When the nickel telluride NiTe2 (space group Pnnm, orthorhombic) is calculated with r²SCAN+rVV10, the density of states within about 0.2 eV of the Fermi level is 0.588 states/eV per atom.
We ran r²SCAN+D3(BJ) on HgCd4STe4 (space group R3m) and found that its hole mass (harmonic mean over directions) is 0.129 m_e.
We ran HSE12 on the barium copper arsenide BaCuAs2 (space group Cmcm, orthorhombic) and found that its density of states within about 0.2 eV of the Fermi level is 0.198 states/eV per atom.
We ran r2SCAN on the Sr-Pd-Cu compound Sr2PdCu (space group R3m, rhombohedral) ((11-20) biaxial strain, ε = -1%) and found that its calculated band gap is 0.00 eV.
When Rb2K2OBr2 (space group I4/mmm) is calculated with vdW-DF2 (remark: doubtful), the hole mass (harmonic mean over directions) is 1.492 m_e.
We ran GW (G0W0 from PBE) on the calcium tin fluoride CaSnF6 (space group P312, trigonal) (under 16 GPa) and found that its calculated smallest direct gap is 9.784 eV.
We ran PBEsol on the Zn-Pd-Au compound ZnPdAu6 (space group I4/mmm, tetragonal) (constrained to the CdPdAu6 lattice) (remark: without LO-TO splitting) and found that its highest zone-center phonon is 166 cm-1.
We ran PBEsol on SnSSe (space group I41md, tetragonal) and found that its volume is 24.8 Å³/atom.